Simulation summary

a Si dangling bond (backed by two Si and one O) with added NH2 near the interface of Al2O3 on Si(001), 0.6 Å into the Si from interface 2, the lower (001) face of Si against Al2O3 by r2SCAN (remark: one site in one model; the site was built around H, so may be tight; a lower structure may be missing; the passivant also bonds to other atoms; not checked against measurements) → BE relative to a free NH2 radical (positive = bound), charge state 0 initial and final 4.39 eV, binding energy (positive if bound) relative to a free NH2 radical, Fermi level at the VBM of Si 4.39 eV, energy released on binding a free NH2 radical, Fermi level at the middle of the Si band gap 4.29 eV, NH2-radical binding energy, positive if bound, Fermi level at the conduction-band bottom of Si 3.91 eV
As dangling bond backed by one each of As, Ga and In, with a NH2 group added, near the interface of Al2O3 on As-terminated In0.5Ga0.5As(001), 0.9 Å inside the In0.5Ga0.5As from interface 1, where its top As-terminated (001) surface meets Al2O3 by r2SCAN (remark: one site in one model; the carrier is trapped on other atoms nearby; the site was built around H, so may be tight; a lower structure may be missing; the passivant also bonds to other atoms; its depth differs with its charge; not checked against measurements) → BE relative to a free NH2 radical (positive = bound), charge state 0 initial and final 2.90 eV
C dangling bond (backed by three Si, a C adatom over a second-layer C) with added NH2 near the interface of SiO2 on the polar faces of 4H-SiC, 0.4 Å deep in amorphous SiO2 measured from interface 1, SiO2 on the (0001) Si face of 4H-SiC by HSE06 (remark: one site in one model; the site was built around H, so may be tight; a lower structure may be missing; the passivant also bonds to other atoms; the defect moves or rebonds away from this site; not checked against measurements) → BE relative to a free NH2 radical (positive = bound), charge state +1 initial and final 2.97 eV, binding energy (positive if bound) relative to a free NH2 radical (Fermi level at the VBM of 4H-SiC) 4.06 eV, binding energy (positive if bound) relative to a free NH2 radical (Fermi level at mid-gap of 4H-SiC) 2.97 eV